DFT results

We ran r2SCAN on C on O's site next to interstitial H in monoclinic ZrO2 (P21/c) (charge +1, at a 3-fold site of O, C1 symmetry, atom: the defect's H, with 1 C and 1 Zr as neighbours) and found that its single-atom (Einstein) wavenumber (stiffest axis, with all other atoms held) is 2995 cm-1, its single-atom (Einstein) wavenumber (middle axis, with all other atoms held) is 1309 cm-1 and its single-atom (Einstein) wavenumber (softest axis, with all other atoms held) is 648 cm-1.
We ran r2SCAN on an O atom (bonded to 3 In and 1 Ga; 3.86 Å from the defect) at interstitial H (charge -1; as H on metal; nearest metals Zn at 1.8 Å, In at 1.9 Å, Ga at 2.9 Å, Zn at 3.1 Å and In at 3.1 Å) in amorphous oxide with a metal composition of In:Ga:Zn = 3:2:1 (remark: not checked against measurements; a learned potential made the glass; usually not the lowest form at this charge; without the cell's charged background, about 0.2 eV higher per unit of positive charge; with the core hole its sign may differ) and found that its initial-state O 1s binding-energy shift (relative to its element's mean in the defect-free film) is -0.32 eV and its initial-state O 1s binding-energy shift (relative to the same atom without the defect) is -0.08 eV.